Calculated properties

Ca<sub>7</sub>V<sub>3</sub>N<sub>9</sub> in P2<sub>1</sub> was studied in r²SCAN, where its volume equals 14 Å³/atom.
The (101) surface of MgRuGe in Pnma was studied in r²SCAN+rVV10, where its surface energy σ equals 1.4 J m-2.
Zr2Rh5ZnB2 in P4/mbm was studied in r²SCAN, where its bulk modulus B<sub>0</sub> equals 221 GPa.
Li<sub>2</sub>ZnSnSe<sub>4</sub> in Pc was studied in r²SCAN, where its elastic shear modulus equals 16 GPa and its tensile modulus equals 42 GPa.
The (102) facet of Fe<sub>5</sub>Pt<sub>3</sub> in P4/mmm was studied in r²SCAN, where its surface energy σ equals 2.2 J m-2.
Within r²SCANh, Hf<sub>7</sub>Zr(CN<sub>2</sub>)<sub>4</sub>N<sub>8</sub> in P3m1 is found to have a net spin moment of 0.0 μB/atom.
clinopyroxene magnesium metagermanate in C2/c was studied in r²SCAN, where its minimum anti-site pair energy equals 2.24 eV.
The (0001) facet of ScBC in P6<sub>3</sub>/mmc was studied in BEEF-vdW, on RPBE's structures, where its adsorption energy ΔE_H calculated with the BEEF-vdW functional equals -1.17 eV, its adsorption energy ΔE<sub>ads</sub> of CO calculated with the BEEF-vdW functional equals -2.54 eV and its ΔΔE_ads(H − CO) from DFT with BEEF-vdW equals 1.38 eV.
Within r²SCAN+rVV10, zirconium tritelluride (ZrTe<sub>3</sub>) in P2<sub>1</sub>/m is found to have a calculated density of 6.64 g/cc, a formation energy with respect to competing phases of -15 meV per atom, a cohesive energy per atom of 4.17 eV per atom and a DOS at E<sub>F</sub> of 0.30 per eV per atom. When it is measured, the density is 6970 kg/m³.
Within r²SCAN+rVV10, the (01-12) surface of Sc3SbTe2 in R-3m is found to have a surface energy σ of 0.8 J m-2.
Sc<sub>2</sub>Mg<sub>4</sub>Co in I4/mmm was studied in r²SCAN, where its E<sub>f</sub> equals -0.1 eV per atom.
TiGeO<sub>4</sub> in Cmcm was studied in HSE, where its calculated smallest direct gap equals 3.36 eV.
Within HSE06 with spin-orbit coupling where it matters, averaged at 300 K, over all directions, ScNbN<sub>2</sub> in P6<sub>3</sub>/mmc is found to have an average hole effective mass (HSE06) of 0.09 mₑ.
Within r²SCAN, Pd<sub>6</sub>Pt<sub>3</sub>Cu in P2<sub>1</sub>/m is found to have a calculated density of 14.55 g/cc, a formation energy with respect to competing phases of 21 meV per atom, a cohesive energy per atom of 4.60 eV per atom and a DOS at E<sub>F</sub> of 1.40 per eV per atom.
TiNiAs<sub>2</sub> in Pnma was studied in r²SCAN, where its calculated electronic band gap equals 0.0 eV.
potassium strontium orthovanadate (KSrVO<sub>4</sub>) in P2<sub>1</sub>2<sub>1</sub>2<sub>1</sub> was studied in HSE, where its calculated smallest direct gap equals 5.51 eV.
Within r²SCAN+rVV10, the (0001) surface of Sb4Te3Se3 in R3m (another cut) is found to have a surface energy σ of 0.2 J m-2.
Within HSE, monoclinic iron(III) arsenate is found to have a calculated electronic band gap of 4.2 eV.
Hg3BeTe4 in P-43m was studied in r²SCAN+rVV10, where its calculated smallest direct gap equals 0.50 eV.
Within r²SCAN, Sr<sub>3</sub>Pd<sub>2</sub>Zn<sub>2</sub>P<sub>4</sub> in P-3m1 is found to have an E<sub>f</sub> of -1.0 eV per atom.
Within r²SCAN, the (114) facet of Hf<sub>3</sub>Pd<sub>3</sub>Al<sub>2</sub> in Cmcm is found to have a work function φ of 4.2 eV.
Within r²SCAN, GaAlSb<sub>2</sub> in R3m is found to have a net spin moment of 0.0 μB/atom.
Ga4SnO8 in C2/m was studied in G0W0 with the Bethe-Salpeter equation (from r²SCAN), where its calculated optical energy gap from BSE on top of G0W0 equals 4.50 eV, its G0W0-BSE energy of the first direct exciton equals 4.54 eV and its calculated electron–hole binding energy counted in the optical gap E<sub>opt</sub> equals 0.30 eV.
Within r²SCAN, alpha-BaZr(PO<sub>4</sub>)<sub>2</sub> in C2/m is found to have an E<sub>f</sub> of -3.1 eV per atom.